Simulation summary

Compound	Space group	Functional	Result
Th<sub>4</sub>Ba<sub>2</sub>LiCsN<sub>3</sub>F<sub>13</sub>	Cmmm, no. 65	r2SCAN+rVV10	ρ 7.26 g/cm3; decomposition energy (negative if stable) 6 meV per atom; cohesive energy 6.15 eV per atom
HfTiPd2	I4/mmm	r2SCAN	ρ 10.91 g/cm3; decomposition energy (negative if stable) 94 meV per atom; cohesive energy 5.37 eV per atom; DOS at E<sub>F</sub> 0.80 per eV per atom
ordered Sr<sub>0.5</sub>Ca<sub>0.5</sub>HfO<sub>3</sub>	P4<sub>2</sub>mc, no. 105	r2SCAN+rVV10	ρ 7.36 g/cm3; decomposition energy (negative if stable) 6 meV per atom; cohesive energy 7.17 eV per atom
PdBi3	I4/mmm	LDA	ρ 11.14 g/cm3; decomposition energy (negative if stable) 50 meV per atom; DOS at E<sub>F</sub> 0.39 per eV per atom
Sn<sub>4</sub>HgSe<sub>4</sub>	C2/m, no. 12	r2SCAN+rVV10	ρ 6.37 g/cm3; cohesive energy 3.20 eV per atom
CsRbBa2Hf2Ta2O12	Cmcm	r2SCAN	ρ 7.87 g/cm3; decomposition energy (negative if stable) 45 meV per atom; cohesive energy 6.63 eV per atom
Mg<sub>3</sub>Lu<sub>6</sub>O<sub>2</sub>N<sub>2</sub>Se<sub>6</sub>F<sub>2</sub>	P-1, no. 2	r2SCAN+rVV10	ρ 7.63 g/cm3; decomposition energy (negative if stable) 44 meV per atom; cohesive energy 5.67 eV per atom
K3Sc4Te8	R-3m	r2SCAN+rVV10	ρ 4.58 g/cm3; decomposition energy (negative if stable) 47 meV per atom; cohesive energy 4.03 eV per atom; DOS at E<sub>F</sub> 0.19 per eV per atom